First-principles data

Within r2SCAN+U, Ba4 Fe2 O11 Y2 (Pmc2_1, #26) is found to have an a-axis hole effective mass of 2.5 mₑ, a c-axis hole effective mass of 2.7 mₑ and a hole effective mass along the b axis of 5.3 mₑ.

C4H14Br2N2O (C2/c, #15) was studied in r2SCAN+rVV10, where its valence-band hole effective mass at an angle of 14° to the reciprocal axis c* equals 1.8 mₑ, its hole effective mass mh* at 14° from [100] equals 14 mₑ and its hole effective mass along the b axis equals 16 mₑ.

Br1 I1 O1 U1 (Pc, #7) was studied in r2SCAN+rVV10, where its hole effective mass along the b axis equals 9.8 mₑ, its mh at 6° to [001] equals 16 mₑ and its m* of holes at 6° from the normal to (100) equals 36 mₑ.

Within r2SCAN+rVV10, As2 Ca1 S4 (P1, #1) is found to have a m*h (5° off [101]) of 0.77 mₑ, a hole effective mass mh* at 16° from the b* axis of 2.3 mₑ and a m*h (16° off [10−1]) of 4.0 mₑ.

As6 Ba2 O11 (P-1, #2) was studied in DFT (r2SCAN), where its m*h (16° off [11−1]) equals 4.4 mₑ, its m*h (14° off [1−11]) equals 5.4 mₑ and its m*h (12° off [1−1−1]) equals 31 mₑ.

Within r2SCAN+U, Cs2 F12 Li1 Ti3 (R-3m, #166) is found to have a hole effective mass mh* in the (001) plane of 6.4 mₑ.

Within r2SCAN+rVV10, I4 Nb4 O1 Te9 (C2/c, #15) is found to have a hole effective mass mh* at 18° from [100] of 0.54 mₑ, a valence-band hole effective mass at an angle of 18° to the reciprocal axis c* of 1.6 mₑ and a hole effective mass along the b axis of 4.0 mₑ.

Within r2SCAN+rVV10, Cs1 Mn1 Te3 Y1 (Cmcm, #63) is found to have an a-axis hole effective mass of 0.36 mₑ, a c-axis hole effective mass of 2.2 mₑ and a hole effective mass along the b axis of 2.8 mₑ.

Within r2SCAN+U+rVV10, Cl6 Cr1 In2 Na1 (P2_1/c, #14) is found to have a valence-band hole effective mass at an angle of 2° to the reciprocal axis c* of 1.3 mₑ, a hole effective mass along the b axis of 3.6 mₑ and a hole effective mass mh* at 2° from [100] of 4.8 mₑ.

Within DFT (r2SCAN), Ba1 Br2 C1 N2 Sr1 (Cm, #8) is found to have a hole effective mass mh* at 6° from [100] of 1.6 mₑ, a hole effective mass along the b axis of 8.5 mₑ and a valence-band hole effective mass at an angle of 6° to the reciprocal axis c* of 20 mₑ.

Within r2SCAN+rVV10, Br5 La1 Pr1 (P2_1/m, #11) is found to have a hole effective mass along the b axis of 5.5 mₑ and an effective hole mass mh parallel to [101] of 14 mₑ.

C6H16Ag2Cl4N2 (P21/c) was studied in r2SCAN+rVV10, where its hole effective mass along the b axis equals 2.5 mₑ and its c-axis hole effective mass equals 4.2 mₑ.

Nd2Si2O7 (neodymium disilicate) (P2_1/c, #14) was studied in DFT (r2SCAN), where its hole effective mass mh* at 15° from [100] equals 2.2 mₑ, its valence-band hole effective mass at an angle of 15° to the reciprocal axis c* equals 5.7 mₑ and its hole effective mass along the b axis equals 6.0 mₑ.

C7H10ClN3O3S (P-1, #2) was studied in r2SCAN+rVV10, where its hole effective mass mh* at 5° from [100] equals 1.9 mₑ and its hole effective mass mh* at 10° from the b* axis equals 3.2 mₑ.

Within DFT (r2SCAN), Co1 Hf1 Rb1 S3 (P2_1/m, #11) is found to have a hole effective mass along the b axis of 1.9 mₑ, a m*h (11° off [101]) of 10 mₑ and a m*h (7° off [10−1]) of 23 mₑ.

Within r2SCAN+rVV10, K2TlSmI6 (R3) is found to have a hole effective mass mh* in the (001) plane of 1.8 mₑ and a c-axis hole effective mass of 3.4 mₑ.

TlIBr4 (C2/c) was studied in r2SCAN+rVV10, where its hole effective mass mh* at 6° from [100] equals 1.3 mₑ, its valence-band hole effective mass at an angle of 6° to the reciprocal axis c* equals 3.8 mₑ and its hole effective mass along the b axis equals 10 mₑ.

Ca5CdSe6 (C2/m) was studied in r2SCAN+rVV10, where its m* of holes at 8° from the normal to (100) equals 1.1 mₑ and its effective hole mass at right angles to that direction equals 1.1 mₑ.

Cr2 Mg1 Mn4 O12 (C2, #5) was studied in r2SCAN+U+rVV10, where its a-axis hole effective mass equals 4.3 mₑ, its hole effective mass along the b axis equals 4.7 mₑ and its effective mass of holes along c* equals 32 mₑ.

Li1 Rb1 Se1 (P4/nmm, #129) was studied in r2SCAN+rVV10, where its hole effective mass mh* in the (001) plane equals 0.96 mₑ and its c-axis hole effective mass equals 7.6 mₑ.

Within r2SCAN+U, Ba3 Mo1 O9 Ti2 (C2/m, #12) is found to have a m*h (5° off [10−1]) of 1.2 mₑ, a m*h (14° off [101]) of 6.7 mₑ and a hole effective mass along the b axis of 8.5 mₑ.

NaMnBr4 (C2/c) was studied in r2SCAN+U+rVV10, where its mh at 13° to [001] equals 1.7 mₑ, its hole effective mass along the b axis equals 4.5 mₑ and its m* of holes at 13° from the normal to (100) equals 12 mₑ.

As2 Co2 Cu1 O8 (P-1, #2) was studied in r2SCAN+U, where its hole effective mass mh* at 9° from [100] equals 2.2 mₑ and its hole effective mass mh* at 21° from the b* axis equals 4.6 mₑ.

K2 Pt1 S2 (Immm, #71) was studied in DFT (r2SCAN), where its a-axis hole effective mass equals 0.76 mₑ and its hole effective mass along the b axis equals 2.2 mₑ.

Within r2SCAN+rVV10, C3H4KN7O (P2_1, #4) is found to have a m*h (10° off [101]) of 3.9 mₑ and a m*h (30° off [10−1]) of 6.2 mₑ.

C13H17Cl2NO (P21) was studied in r2SCAN+rVV10, where its hole effective mass mh* at 2° from [100] equals 6.4 mₑ and its hole effective mass along the b axis equals 9.3 mₑ.

Br4 Cl3 S1 Ti3 (P3, #143) was studied in r2SCAN+U+rVV10, where its hole effective mass mh* in the (001) plane equals 6.6 mₑ and its c-axis hole effective mass equals 18 mₑ.

Ag2 Br8 Mn3 (R-3m, #166) was studied in r2SCAN+U+rVV10, where its hole effective mass mh* in the (001) plane equals 3.7 mₑ and its c-axis hole effective mass equals 2.2 mₑ.

Within DFT (r2SCAN), Ag1 Er1 S2 (I4_1md, #109) is found to have a hole effective mass mh* in the (001) plane of 0.43 mₑ and a c-axis hole effective mass of 3.7 mₑ.

La2 O1 Se2 (Pnma, #62) was studied in r2SCAN+rVV10, where its c-axis hole effective mass equals 0.62 mₑ, its a-axis hole effective mass equals 0.96 mₑ and its hole effective mass along the b axis equals 2.5 mₑ.

Cs2 Se6 Y2 Zr1 (C2/m, #12) was studied in r2SCAN+rVV10, where its hole effective mass along the b axis equals 0.47 mₑ, its a-axis hole effective mass equals 0.48 mₑ and its effective mass of holes along c* equals 21 mₑ.

Within r2SCAN+rVV10, As2 Ce1 Sr1 (P6_3/mmc, #194) is found to have a hole effective mass mh* in the (001) plane of 3.0 mₑ and a c-axis hole effective mass of 0.65 mₑ.